Relaxed structures from a DFT study of Zn on Si's site near the interface of amorphous SiO2 on amorphous InGaZnO4

They can include metastable forms and reference structures, such as a clean host or a free molecule. Learned potentials proposed many of the starting structures, and made any amorphous part.

A periodic cell (Ga40In40O300Si69Zn41, charge -1, net moment 1 μB), relaxed in HSE06:
490
Lattice="11 11 0 -11 11 0 0 0 26.3236" pbc="T T T"
O -4.134 4.56 0.015
O -6.255 10.326 0.019
O 4.759 10.327 0.007
O -4.129 15.554 0.012
Si -1.705 10.08 0.087
Si 9.311 10.078 0.077
O -3.397 9.966 0.158
O 7.621 9.966 0.167
O -1.272 11.555 0.393
O 9.748 11.554 0.373
O -4.298 12.899 0.406
O 6.706 12.9 0.409
O 1.547 7.502 0.529
O 1.548 18.494 0.522
Zn 0.424 5.815 0.596
Zn -2.168 13.163 0.593
Zn 8.837 13.152 0.59
O -6.363 14.768 0.554
O 4.635 14.769 0.566
Zn 0.426 16.806 0.599
O 2.164 2.503 0.726
Ga -4.735 11.16 0.717
Ga 6.273 11.157 0.715
O 2.165 13.507 0.721
O -8.878 10.454 0.812
O 2.142 10.462 0.816
In -5.616 5.808 0.927
In 5.389 5.803 0.925
O -1.483 6.062 0.993
O -1.479 17.058 0.99
O -4.366 7.468 1.114
O 6.648 7.457 1.119
O -1.022 9.056 1.168
O -1.008 20.056 1.163
In -2.396 7.613 1.874
Ga 0.933 8.721 1.93
In -2.381 18.61 1.878
Ga 0.933 19.725 1.916
Zn 2.992 3.879 1.984
Zn 2.989 14.878 1.986
O -1.952 3.222 2.177
O 1.043 4.735 2.187
In -9.093 12.009 2.201
In 1.914 12.011 2.203
O -1.953 14.227 2.184
O 1.045 15.734 2.192
O -4.949 10.78 2.477
O 6.051 10.774 2.475
O 4.32 5.407 2.681
Zn -6.379 9.386 2.74
O 4.316 16.408 2.681
O -8.278 8.469 2.841
Zn 4.62 9.384 2.753
Ga -0.315 3.609 2.863
O 2.723 8.468 2.851
Ga -0.312 14.605 2.869
O -0.028 7.487 3.091
O -10.252 10.253 3.124
O 0.752 10.255 3.122
O -0.028 18.487 3.081
O -5.011 13.837 3.191
O 5.989 13.833 3.188
O 0.431 2.001 3.297
O -7.489 10.941 3.344
O 0.43 12.994 3.296
O 3.515 10.937 3.359
O -7.883 13.534 3.44
O 3.119 13.529 3.441
Zn -3.145 13.498 3.478
Zn 7.855 13.501 3.476
O -2.84 8.557 3.652
O 8.164 8.554 3.656
Zn 3.663 6.995 3.767
Ga -5.446 15.509 3.804
Ga 5.552 15.504 3.798
Zn 3.661 17.996 3.758
O -3.985 5.607 3.917
Zn 0.798 5.905 3.906
Zn -3.588 10.307 3.861
Zn 7.416 10.305 3.856
O -3.984 16.612 3.935
Zn 0.796 16.907 3.915
In -5.965 12.201 4.021
In 5.042 12.197 4.024
Ga -8.759 9.856 4.161
Ga 2.237 9.857 4.173
O -2.447 11.844 4.246
O 8.555 11.846 4.24
O -5.859 8.21 4.272
O 5.143 8.209 4.284
O -0.645 4.524 4.494
O -0.637 15.519 4.501
In -0.362 0.626 4.653
In -0.361 11.621 4.655
In -1.054 8.164 4.778
In -1.041 19.179 4.768
O 2.415 6.13 4.937
Zn -4.162 7.395 4.855
Zn 6.848 7.397 4.876
O 2.422 17.132 4.937
Ga -8.441 13.204 5.176
Ga 2.569 13.196 5.182
O -4.843 10.884 5.266
O 6.17 10.885 5.268
In -2.591 4.947 5.381
O -9.261 11.559 5.39
O 1.741 11.555 5.398
In -2.58 15.94 5.378
O -6.239 15.578 5.463
O 4.766 15.576 5.459
O -3.7 14.17 5.586
O 7.299 14.168 5.585
O -8.363 9.016 5.708
O 2.619 9.007 5.718
O -0.456 9.839 5.712
O -0.463 20.852 5.717
O -2.42 6.959 5.816
O -2.387 17.952 5.819
O -6.748 12.877 5.903
O 4.266 12.876 5.908
Zn -5.941 9.312 5.985
Zn 5.072 9.314 5.995
O 0.181 7.011 6.106
O 0.201 18.028 6.083
O 1.876 14.562 6.243
O -0.887 1.874 6.298
O 1.868 3.562 6.253
Zn -0.125 3.667 6.335
Ga 3.148 4.979 6.291
O -0.889 12.866 6.303
Ga 3.155 15.979 6.288
In -3.059 12.266 6.367
In 7.938 12.263 6.363
Zn -0.115 14.656 6.35
Ga 1.878 7.529 6.534
Ga 1.897 18.535 6.528
Ga 5.643 14.517 6.747
Ga -5.349 14.536 6.752
O -4.765 7.956 6.97
O 6.26 7.958 6.964
O -1.547 4.794 7.279
In -8.989 10.493 7.253
In 2.018 10.482 7.267
O -1.542 15.793 7.283
O -2.816 10.518 7.444
O 3.007 17.385 7.445
O 2.972 6.371 7.454
Ga -0.977 6.624 7.525
O 8.173 10.53 7.463
Ga -0.985 17.64 7.484
Zn -0.947 9.828 7.596
O 4.251 10.143 7.571
O -6.752 10.159 7.565
Ga -6.491 11.979 7.65
O -4.867 12.848 7.601
O 6.139 12.837 7.609
Zn -0.958 20.843 7.602
O -4.408 4.905 7.683
Ga 4.521 11.958 7.668
O -4.397 15.92 7.675
Ga -3.467 8.859 7.892
Ga 7.535 8.868 7.919
O -6.999 14.901 7.901
O 3.996 14.895 7.894
O 1.576 8.618 8.188
O -8.252 12.275 8.176
O 2.755 12.265 8.168
O -1.77 19.137 8.245
O 1.602 19.627 8.178
Zn -0.627 1.666 8.335
O -1.779 8.129 8.251
Zn -0.635 12.657 8.343
Zn -5.287 6.629 8.403
Zn 5.717 6.635 8.398
O -10.672 10.995 8.428
O 0.323 10.989 8.438
O -2.512 13.235 8.44
O 8.497 13.231 8.438
Ga 2.404 3.034 8.466
Ga 2.404 14.02 8.458
Ga -3.035 4.024 8.61
Ga -3.03 15.038 8.61
O 0.569 3.265 8.737
O 0.566 14.264 8.7
O 0.376 17.176 8.745
O 0.367 6.164 8.798
In 2.304 6.975 9.416
Ga -4.196 12.497 9.404
Ga 6.831 12.461 9.407
In 2.309 17.964 9.401
O -6.633 7.644 9.501
O 4.364 7.633 9.472
O -4.147 9.137 9.596
O 6.869 9.109 9.627
Ga -0.211 15.695 9.619
Ga -0.211 4.678 9.673
In -6.247 9.624 9.718
O -5.968 11.72 9.666
O 5.046 11.698 9.674
In 4.77 9.602 9.771
Zn -6.162 15.112 9.842
Zn 4.845 15.081 9.824
O -2.045 4.896 9.918
O -4.372 14.314 9.924
O 6.633 14.29 9.928
O -2.042 15.898 9.926
Zn 0.933 9.642 9.997
Zn 0.941 20.641 9.982
O 3.135 14.012 10.242
O -7.868 14.033 10.253
O -4.685 6.145 10.437
O -4.705 17.121 10.438
O 3.501 5.571 10.591
O 3.532 16.554 10.555
O -8.138 10.13 10.73
O 2.844 10.131 10.722
O -0.693 10.346 10.833
O 10.328 10.349 10.822
O -3.335 11.732 10.831
O 7.702 11.698 10.828
In -2.653 9.709 10.898
In 8.393 9.615 10.954
In -7.848 12.127 10.983
In 3.161 12.118 11.001
O 1.401 7.99 11.111
O 1.42 18.989 11.08
Ga -3.054 5.821 11.227
Ga -3.056 16.86 11.226
O 0.548 4.965 11.33
Ga -6.202 6.734 11.328
Ga 4.798 6.736 11.341
O 0.586 15.969 11.252
O -1.214 2.519 11.421
O -1.207 13.49 11.4
Zn 2.384 4.282 11.546
Zn 2.403 15.291 11.515
O -2.001 18.293 11.635
O -2.002 7.247 11.687
Ga -0.405 0.898 11.815
Ga -0.394 11.886 11.845
In 7.757 13.628 11.812
In -3.225 13.665 11.809
O 1.292 1.599 11.967
O 4.722 8.509 12.008
O 1.298 12.593 11.975
O -6.255 8.489 12.068
O -5.245 13.502 12.349
In 0.124 17.913 12.304
In 0.146 6.894 12.362
O 5.74 13.459 12.351
Zn -0.401 3.817 12.629
O -3.391 4.606 12.57
Zn -0.339 14.793 12.557
O -3.376 15.634 12.567
In -8.309 8.913 12.749
In 2.71 8.908 12.759
O -3.436 9.479 12.799
O 7.655 9.491 12.855
O -7.372 12.129 13.038
O 4.574 5.656 13.079
O 3.618 12.12 13.065
O 4.597 16.698 13.073
O 2.211 6.837 13.402
O -1.084 11.017 13.383
O 9.974 11.088 13.397
O 2.492 15.169 13.442
O 2.237 17.864 13.384
O 2.447 4.154 13.479
Zn -2.49 7.898 13.524
Ga 5.788 9.102 13.537
Ga -5.248 9.205 13.528
Si 5.139 12.494 13.54
Si -5.872 12.552 13.53
O -0.582 16.429 13.581
Zn -2.518 18.809 13.631
O -0.555 19.429 13.587
O -0.727 5.474 13.663
O -0.594 8.37 13.707
O 1.356 10.133 13.732
O -5.063 11.142 13.672
O 5.924 11.08 13.658
Zn -3.09 11.205 13.734
Zn 7.916 11.19 13.727
O -9.599 10.173 13.777
Si 3.13 5.595 13.911
In -5.006 15.241 13.871
In 5.974 15.19 13.888
Si 3.146 16.621 13.897
In 1.914 2.006 13.989
O -2.756 13.096 13.982
In 1.943 13.068 13.994
O 8.234 13.083 14
O 6.565 7.569 14.117
Si -0.17 9.869 14.134
O -0.119 13.618 14.1
Si -0.152 20.889 14.113
O -0.124 2.67 14.164
O -4.338 7.783 14.411
O -6.906 9.236 14.531
O 4.066 9.19 14.517
O 5.142 13.508 14.773
O -5.917 13.566 14.753
Si -1.508 13.556 14.939
Si -1.524 2.52 14.973
Si -1.11 16.47 15.117
Si -1.238 5.433 15.191
O -2.084 17.712 15.278
O -2.345 6.624 15.379
O -1.848 15.053 15.445
O -1.896 4.002 15.536
O -4.644 5.309 15.499
O 3.49 5.631 15.49
O 3.441 16.617 15.488
Si -3.985 6.728 15.605
O -0.649 10.038 15.689
O -4.346 15.841 15.741
O -0.669 21.004 15.666
Zn -3.953 17.757 15.815
O -8.873 12.987 15.96
O 2.126 13.094 15.969
Si -6.921 9.702 16.096
Si 4.022 9.681 16.078
O 0.186 16.541 16.084
O -1.304 1.51 16.207
O 0.004 5.71 16.166
O -1.283 12.564 16.196
O 5.37 10.548 16.299
O -5.614 10.627 16.297
O 2.733 10.589 16.419
O -3.105 10.79 16.485
O -8.23 10.51 16.557
O 7.888 10.72 16.56
Si -1.498 11.027 16.638
Si 9.492 10.968 16.651
Si 3.573 5.144 17.04
O -4.303 7.387 17.043
Si 3.64 16.102 17.016
O -6.726 8.46 17.094
Si 2.47 12.042 17.106
O 4.463 14.736 17.07
O -6.565 14.796 17.085
O 4.053 8.497 17.157
Si -8.505 12.009 17.15
O 6.572 7.626 17.339
Si 6.482 11.124 17.29
Si -4.484 11.213 17.263
O 6.31 12.732 17.426
O -4.672 12.81 17.422
O 2.062 4.919 17.596
Si 0.634 16.447 17.608
Si 0.566 5.521 17.651
O 2.166 15.931 17.68
Si -5.693 7.495 17.866
Si 4.975 13.503 17.947
Si -6.017 13.566 17.948
O 4.355 6.164 18.008
Si 5.142 7.588 17.971
O 3.772 12.428 18.005
O -7.194 12.462 18.005
O 4.502 17.111 17.953
O 9.984 10.742 18.164
O -1.066 10.761 18.161
O -9.694 11.955 18.242
O 1.259 11.955 18.172
O 0.56 17.942 18.244
O 0.594 7.004 18.308
O -0.419 4.565 18.515
O -0.36 15.494 18.473
O -4.539 10.554 18.742
O 6.351 10.522 18.787
Si -0.054 0.706 19.037
Si -0.063 11.698 19.023
O -0.903 2.065 19.275
O -5.225 8.08 19.313
O -0.916 13.042 19.305
O -5.643 14.123 19.431
O 5.341 14.059 19.433
O 5.418 8.137 19.501
O 2.576 19.079 19.564
O 2.564 8.181 19.683
Si 1.13 18.355 19.68
Si -0.668 3.573 19.763
Si 1.153 7.396 19.757
Si -0.644 14.556 19.752
Si -5.145 9.605 19.891
Si 5.743 9.65 19.99
O -6.684 9.932 20.291
O 0.323 10.997 20.413
O 0.146 19.386 20.443
O 3.093 3.957 20.452
O 0.124 8.367 20.542
O 4.265 10.081 20.535
O -10.722 11.025 20.456
O 3.121 15.01 20.474
O 1.376 6.03 20.575
O 1.323 17.023 20.564
O 0.625 3.535 20.715
O -1.914 4.083 20.686
O 0.655 14.505 20.7
Si 4.7 14.822 20.68
Si -6.32 14.864 20.675
O -1.882 15.094 20.674
Si -7.692 8.793 20.822
O 5.176 5.394 20.878
O 5.281 16.327 20.872
Si 3.291 8.866 20.967
Si 1.768 4.572 21.107
Si 1.762 15.577 21.101
Si 0.566 9.715 21.343
O -4.319 9.789 21.259
O 6.696 9.796 21.28
Si 0.592 20.697 21.297
O -6.966 7.629 21.698
O -8.839 9.54 21.678
O 2.102 9.555 21.821
O 3.98 7.682 21.855
O -6.032 14.034 22.029
O 4.96 13.983 22.036
Si -6.001 6.387 22.055
Si 4.966 6.429 22.098
Si -2.193 3.962 22.272
Si -2.187 14.953 22.254
O -4.549 6.958 22.426
O 6.444 6.961 22.425
O -3.455 13.996 22.515
O 7.532 14.028 22.547
O 1.92 4.729 22.701
O -0.275 9.887 22.685
O 1.89 15.737 22.697
O -0.186 20.772 22.69
O -2.141 8.048 22.837
Si -4.316 10.364 22.788
Si 6.75 10.365 22.802
O -2.125 19.02 22.834
O -4.983 11.834 22.882
O 6.082 11.83 22.937
O -0.86 3.434 23.013
O -2.477 5.415 22.985
Si -4.896 13.432 22.993
Si 6.104 13.427 23.017
O -0.858 14.431 23.007
O -2.498 16.396 22.971
O -2.749 10.601 23.147
O 8.336 10.592 23.099
Si -3.168 6.874 23.208
Si -3.173 17.863 23.202
O 4.347 16.563 23.315
O 4.364 5.567 23.364
Si 9.425 9.448 23.395
Si -1.627 9.484 23.411
O -4.988 9.356 23.832
Si 2.912 5.067 23.912
O 6.098 9.356 23.856
Si 2.902 16.067 23.892
O -5.206 13.903 24.515
O 5.772 13.911 24.53
Si -0.453 3.465 24.582
Si -0.45 14.462 24.576
O 2.356 17.353 24.729
O 0.714 2.381 24.84
O 2.952 3.699 24.793
O 2.351 6.346 24.751
O -3.438 6.91 24.816
O 0.718 13.379 24.834
O 2.952 14.705 24.783
O -3.434 17.895 24.812
O -1.327 9.405 24.986
O -1.311 20.394 24.98
O -8.182 9.092 25.078
O 2.824 9.092 25.084
O -8.045 11.928 25.105
O 2.965 11.932 25.103
O -0.132 4.955 25.174
O -0.128 15.952 25.171
O -1.883 3.198 25.334
O -1.879 14.194 25.33
Si 2.228 2.374 25.432
Si 2.232 13.377 25.427
In 6.184 8.443 25.634
In -4.835 8.451 25.621
In -2.313 16.277 25.645
In -2.317 5.28 25.65
Si 2.745 7.587 25.719
Si 2.742 18.584 25.709
Si -7.856 10.488 25.883
Si 3.156 10.493 25.881
Si -5.057 14.221 26.09
Si 5.94 14.223 26.103
O -6.707 7.285 26.186
O 4.297 7.288 26.198

A periodic cell (Ga40In40O300Si69Zn41, charge -2), relaxed in HSE06:
490
Lattice="11 11 0 -11 11 0 0 0 26.3236" pbc="T T T"
O -6.227 10.328 0
O -4.121 15.56 0.009
Si -1.688 10.08 0.079
Si 9.307 10.075 0.076
O -3.379 9.965 0.166
O 7.62 9.969 0.175
O -1.256 11.557 0.376
O 9.757 11.55 0.356
O -4.281 12.905 0.422
O 6.727 12.897 0.402
O 1.561 7.504 0.531
O 1.56 18.499 0.513
Zn -2.148 2.151 0.595
Zn 0.442 5.809 0.592
Zn -2.148 13.164 0.593
O -6.349 14.772 0.564
O 4.657 14.752 0.553
Zn 0.432 16.812 0.598
O 2.184 2.516 0.723
Ga -4.719 11.161 0.72
Ga 6.277 11.161 0.723
O 2.177 13.509 0.727
O -8.848 10.471 0.808
O 2.199 10.482 0.827
In -5.6 5.788 0.911
In 5.397 5.811 0.936
O -1.465 6.057 0.978
O -1.472 17.067 0.982
O -4.336 7.437 1.089
O 6.663 7.458 1.1
O -0.995 9.054 1.15
O -1.005 20.055 1.157
In -2.367 7.61 1.865
In -2.378 18.61 1.886
Ga 0.94 19.722 1.923
Zn 2.998 3.894 2.002
Ga 0.936 8.709 1.952
Zn 2.984 14.88 1.994
O -1.948 3.223 2.176
O 1.045 4.737 2.187
In -9.083 12.019 2.198
In 1.929 12.008 2.222
O -1.948 14.242 2.176
O 1.047 15.739 2.189
O -4.954 10.794 2.478
O 6.04 10.767 2.477
O 4.333 5.418 2.694
Zn -6.384 9.407 2.746
O 4.312 16.399 2.659
O -8.282 8.478 2.84
Zn 4.612 9.384 2.789
Ga -0.316 3.616 2.87
O 2.72 8.466 2.864
Ga -0.304 14.607 2.867
O -0.051 7.487 3.099
O -10.251 10.256 3.12
O 0.759 10.257 3.117
O -0.025 18.484 3.076
O 5.982 13.822 3.182
O -5.01 13.855 3.217
O 0.443 2.01 3.3
O 0.414 12.985 3.281
O 3.518 10.929 3.413
O -7.491 10.953 3.351
O -7.878 13.536 3.442
O 3.107 13.525 3.446
Zn -3.148 13.507 3.458
Zn 7.855 13.527 3.492
O -2.844 8.587 3.606
O 8.169 8.557 3.661
Zn 3.657 17.993 3.737
Zn 3.659 7.005 3.807
Zn 7.436 10.318 3.844
Ga -5.436 15.53 3.834
Ga 5.546 15.496 3.788
O -3.983 5.585 3.866
Zn 0.783 5.908 3.918
Zn -3.589 10.327 3.869
Zn 0.797 16.911 3.935
In -5.969 12.217 4.043
In 5.052 12.196 4.047
O -3.973 16.632 3.951
Ga 2.219 9.849 4.2
Ga -8.762 9.87 4.171
O 8.568 11.861 4.224
O -5.868 8.211 4.252
O 5.143 8.219 4.313
O -2.464 11.877 4.256
O -0.66 4.532 4.494
O -0.621 15.514 4.502
In -0.364 0.643 4.658
In -0.371 11.639 4.668
Zn -4.18 7.396 4.769
In -1.094 8.158 4.791
In -1.026 19.192 4.765
O 2.403 6.109 4.925
Zn 6.869 7.41 4.924
O 2.438 17.127 4.924
Ga -8.46 13.198 5.172
Ga 2.573 13.194 5.197
O -4.856 10.883 5.269
O 6.223 10.914 5.274
In -2.608 4.969 5.396
O -9.272 11.549 5.401
O 1.727 11.562 5.415
In -2.554 15.936 5.377
O -6.233 15.607 5.491
O 4.781 15.592 5.457
O -3.715 14.212 5.63
O 7.306 14.172 5.577
O -8.334 9.029 5.709
O 2.517 8.967 5.736
O -0.524 9.856 5.693
O -0.491 20.871 5.721
O -2.514 6.985 5.766
O -2.333 17.937 5.816
O -6.782 12.861 5.913
O 4.277 12.906 5.915
Zn -5.958 9.316 5.994
Zn 5.131 9.327 6.019
O 0.112 7.002 6.127
O 0.232 18.04 6.068
O 1.852 3.548 6.233
O 1.883 14.572 6.245
O -0.89 1.887 6.304
Ga 3.117 4.969 6.279
O -0.906 12.889 6.311
Ga 3.166 15.988 6.287
Zn -0.132 3.688 6.352
In -3.073 12.301 6.386
In 7.937 12.263 6.368
Zn -0.102 14.663 6.379
Ga 1.918 18.556 6.533
Ga 1.794 7.525 6.613
Ga 5.641 14.517 6.749
Ga -5.342 14.609 6.817
O 6.357 7.994 6.927
O -4.808 7.98 6.995
O -1.555 4.822 7.286
In -8.971 10.518 7.279
In 2.034 10.475 7.292
O -1.526 15.8 7.294
O 3.031 17.402 7.437
O 2.739 6.246 7.499
O 4.22 10.189 7.476
O -2.843 10.549 7.461
O 8.178 10.57 7.535
Ga -0.969 17.651 7.464
Ga -0.964 6.628 7.612
Zn -0.97 9.854 7.588
O -6.765 10.196 7.575
O -4.879 12.895 7.616
O 6.146 12.85 7.619
Zn -0.949 20.869 7.615
O -4.404 4.897 7.689
Ga -6.5 12.019 7.666
Ga 4.53 11.966 7.689
O -4.381 15.977 7.751
Ga -3.496 8.882 7.888
O -6.982 14.939 7.912
O 3.999 14.912 7.899
Ga 7.569 8.889 7.963
O -1.809 8.15 8.229
O 1.529 8.623 8.224
O -8.254 12.314 8.242
O 2.763 12.281 8.191
O -1.732 19.151 8.236
O 1.61 19.64 8.17
Zn -0.61 1.688 8.343
Zn -5.295 6.625 8.393
O -10.66 11.012 8.447
O 0.31 11.008 8.417
Zn -0.643 12.673 8.359
Ga 2.432 3.095 8.503
Zn 5.766 6.672 8.468
O 8.508 13.225 8.453
O -2.523 13.256 8.467
Ga 2.414 14.036 8.468
Ga -3.042 4.008 8.63
O 0.582 3.301 8.727
O 0.574 14.278 8.705
Ga -3.021 15.056 8.655
O 0.401 17.184 8.728
O 0.33 6.229 8.903
O 4.326 7.746 9.05
Ga 6.852 12.429 9.421
Ga -4.222 12.537 9.429
In 2.318 17.975 9.398
In 2.417 6.999 9.484
O -6.63 7.648 9.504
O -4.16 9.15 9.603
Ga -0.197 15.718 9.617
Ga -0.198 4.689 9.7
O 6.898 9.069 9.679
In -6.253 9.636 9.721
O 5.071 11.639 9.657
O -5.975 11.739 9.672
In 4.769 9.539 9.814
Zn 4.865 15.073 9.843
O -2.043 4.87 9.932
O 6.642 14.261 9.941
Zn -6.122 15.302 9.942
O -2.021 15.927 9.94
Zn 0.895 9.615 9.98
O -4.387 14.344 9.976
Zn 0.928 20.642 9.989
O 3.151 14.01 10.252
O -7.844 14.118 10.281
O -4.689 6.116 10.436
O 3.523 16.553 10.552
O -4.704 17.168 10.579
O 3.655 5.731 10.734
O -8.149 10.139 10.698
O 2.801 10.128 10.66
O 10.309 10.324 10.839
O -0.715 10.359 10.814
In -2.678 9.748 10.896
O 7.697 11.667 10.867
O -3.38 11.753 10.86
In -7.891 12.161 10.91
In 8.381 9.597 11.046
In 3.121 12.096 10.965
O 1.385 7.986 11.132
O 1.427 18.997 11.077
Ga -3.059 5.781 11.238
O 0.586 4.947 11.341
Ga -6.205 6.731 11.312
O 0.583 15.968 11.261
Ga -3.028 16.834 11.29
O -1.212 2.506 11.45
O -1.238 13.475 11.408
Zn 2.398 15.285 11.514
Zn 2.482 4.412 11.57
O -1.972 18.304 11.634
O -1.991 7.186 11.702
Ga -0.429 0.874 11.835
O 4.643 8.545 11.916
Ga -0.407 11.884 11.851
In 7.769 13.595 11.856
In -3.255 13.669 11.857
O 1.275 1.558 11.952
Ga 5.145 6.653 11.982
O 1.282 12.594 11.964
O -6.251 8.482 12.053
O 5.73 13.471 12.34
In 0.167 17.91 12.328
In 0.132 6.851 12.356
O -5.234 13.472 12.529
Zn -0.276 3.763 12.649
O -3.409 4.582 12.587
Zn -0.401 14.804 12.55
O -3.343 15.601 12.614
In 2.664 8.845 12.726
In -8.3 8.957 12.728
O -3.414 9.433 12.796
O 7.655 9.456 13.015
O -7.389 11.985 12.951
O 3.591 12.129 13.034
O 4.601 16.707 13.069
O 4.49 5.383 13.232
O 2.201 6.759 13.393
Ga 5.748 9.12 13.433
O -1.087 10.99 13.382
O 9.937 11.047 13.408
O 2.493 15.187 13.444
O 2.243 17.883 13.369
O 2.298 4.067 13.493
O 6.326 7.314 13.48
Zn -2.477 7.856 13.519
Ga -5.234 9.135 13.524
Si 5.11 12.497 13.506
O 5.899 11.081 13.597
Si -5.94 12.407 13.569
O -0.586 16.432 13.593
Zn -2.526 18.744 13.562
O -0.528 19.405 13.618
O -0.71 5.43 13.675
O -0.59 8.338 13.715
O 1.355 10.093 13.72
O -5.061 11.041 13.663
O -9.608 10.196 13.779
Zn -3.093 11.167 13.754
Zn 7.884 11.165 13.916
In 5.956 15.18 13.885
Si 3.15 16.64 13.885
Si 3.019 5.471 13.979
In -9.069 12.896 13.987
O -2.779 13.06 14.045
In 1.931 13.091 13.98
Si -0.171 9.84 14.131
O 8.223 13.063 14.052
O -0.141 13.599 14.074
In -4.999 14.976 14.14
Si -0.155 20.876 14.124
O -0.122 2.592 14.165
O -4.316 7.735 14.421
O 4.104 9.145 14.495
O -6.906 9.171 14.521
O 5.111 13.489 14.756
O -6.133 13.282 14.868
Si -1.508 2.5 14.992
Si -1.503 13.543 14.957
Si -1.203 16.487 15.097
O -2.26 17.683 15.149
Si -1.205 5.406 15.204
O -2.321 6.589 15.406
O -4.627 5.266 15.51
O -1.828 15.036 15.467
O 3.443 16.654 15.478
Zn -4.196 17.561 15.53
O -1.862 3.98 15.563
O 3.255 5.568 15.557
Si -3.963 6.682 15.619
O -0.649 10.02 15.688
O -0.651 20.996 15.688
O -4.727 15.848 15.832
Si 4 9.71 16.035
O -8.97 12.877 15.974
O 2.077 13.156 15.965
Si -6.92 9.633 16.084
O 0.045 16.69 16.113
O -1.279 1.507 16.243
O 0.048 5.677 16.173
O -1.245 12.551 16.21
O -5.602 10.539 16.296
O 5.333 10.6 16.261
O 2.718 10.66 16.284
O 7.871 10.768 16.423
O -8.244 10.419 16.529
O -3.101 10.8 16.472
Si -1.49 11.016 16.637
Si 9.486 10.963 16.642
O 6.372 7.884 16.756
O 4.403 14.738 17.041
Si 3.602 16.116 17
Si 3.562 5.137 17.08
O -4.3 7.334 17.058
O -6.731 8.395 17.087
Si -8.545 11.903 17.146
Si 2.455 12.068 17.058
O 3.926 8.592 17.187
Si -4.495 11.184 17.248
Si 6.479 11.16 17.215
O -6.774 14.698 17.206
O -4.734 12.771 17.414
O 6.301 12.767 17.37
O 2.105 15.973 17.618
Si 0.575 16.504 17.6
Si 0.55 5.529 17.684
Si 5.16 7.658 17.736
O 2.077 5.041 17.773
O 4.471 6.195 17.88
Si -5.693 7.452 17.873
Si 4.958 13.514 17.905
O -7.232 12.326 18.015
O 3.765 12.427 17.963
Si -6.098 13.481 17.966
O 4.483 17.076 17.976
O 1.268 11.918 18.149
O -1.067 10.749 18.165
O 9.884 10.713 18.18
O -9.733 11.804 18.244
O 0.441 7.008 18.348
O 0.542 17.979 18.28
O -0.433 4.525 18.503
O -0.384 15.526 18.478
O -4.512 10.521 18.729
O 6.436 10.563 18.718
Si -0.102 0.645 19.041
Si -0.054 11.694 19.009
O -0.9 2.032 19.272
O -5.229 8.057 19.315
O 5.653 8.108 19.253
O -0.895 13.049 19.275
O 5.337 14.07 19.391
O -5.697 14.001 19.461
O 2.525 8.109 19.626
O 2.585 19.093 19.578
Si -0.647 14.561 19.74
Si 1.148 18.357 19.706
Si -0.662 3.54 19.754
Si 1.089 7.38 19.762
Si -5.125 9.587 19.881
Si 5.822 9.602 19.855
O -6.658 9.933 20.294
O 4.305 9.973 20.332
O 0.328 11.018 20.418
O 3.098 3.996 20.492
O -10.788 10.986 20.477
O 3.121 14.973 20.458
O 0.165 19.358 20.507
O 1.302 6.025 20.604
O 0.12 8.393 20.566
O 1.367 17.013 20.561
O 0.636 3.506 20.703
O -1.906 4.049 20.682
O 0.65 14.511 20.693
Si -6.319 14.815 20.685
Si 4.705 14.818 20.653
O -1.886 15.075 20.674
O 5.251 5.326 20.85
Si -7.674 8.807 20.83
Si 3.306 8.822 20.853
O 5.262 16.331 20.855
Si 1.745 4.573 21.117
Si 1.776 15.561 21.095
O -4.293 9.772 21.247
O 6.693 9.754 21.208
Si 0.607 9.735 21.339
Si 0.602 20.687 21.329
O -6.951 7.641 21.711
O 4.039 7.647 21.714
O -8.817 9.573 21.678
O 2.169 9.567 21.737
Si -5.988 6.389 22.048
Si 4.997 6.392 22.034
O 4.986 13.978 22.003
O -6.043 14.004 22.056
Si -2.177 3.95 22.269
Si -2.183 14.939 22.256
O -4.525 6.943 22.404
O 6.463 6.938 22.393
O -3.454 13.99 22.521
O 7.547 14.022 22.563
O 1.884 4.726 22.716
O -0.197 9.88 22.712
Si 6.765 10.334 22.728
O 1.914 15.72 22.691
O -0.149 20.75 22.738
O -2.106 8.049 22.814
Si -4.268 10.354 22.772
O -2.105 18.999 22.818
O -4.95 11.816 22.889
O 6.099 11.804 22.855
O -0.845 3.424 23.011
O -2.449 5.415 22.959
O 8.354 10.567 23.015
Si -4.89 13.415 23.005
Si 6.116 13.399 22.989
O -0.851 14.42 23.006
O -2.487 16.383 22.974
O -2.692 10.605 23.092
Si -3.139 6.876 23.186
Si -3.164 17.852 23.187
O 4.348 5.572 23.303
O 4.365 16.562 23.311
Si 9.429 9.432 23.383
Si -1.581 9.483 23.391
O -4.916 9.34 23.824
O 6.136 9.335 23.807
Si 2.91 5.077 23.895
Si 2.916 16.073 23.888
O 5.764 13.844 24.51
O -5.194 13.884 24.529
Si -0.429 3.464 24.578
Si -0.439 14.468 24.575
O 2.371 6.364 24.737
O 2.369 17.368 24.71
O 0.743 2.386 24.832
O 2.974 3.716 24.789
O -3.404 6.911 24.793
O 0.732 13.39 24.837
O 2.962 14.721 24.793
O -3.435 17.894 24.794
O -1.325 9.407 24.974
O -1.353 20.386 24.973
O -8.163 9.101 25.076
O 2.831 9.104 25.082
O -8.014 11.942 25.102
O 2.977 11.946 25.093
O -0.108 4.958 25.162
O -0.119 15.961 25.162
O -1.854 3.196 25.338
O -1.867 14.201 25.332
Si 2.255 2.388 25.43
Si 2.245 13.388 25.434
In -2.3 5.279 25.636
In -4.805 8.443 25.619
In 6.195 8.455 25.614
In -2.308 16.284 25.64
Si 2.757 7.598 25.719
Si 2.757 18.59 25.703
Si -7.83 10.499 25.878
Si 3.181 10.507 25.873
Si -5.044 14.223 26.101
Si 5.951 14.204 26.074
O -6.693 7.282 26.18
O 4.31 7.297 26.192
O -4.131 4.552 26.27
O 4.792 10.337 26.281
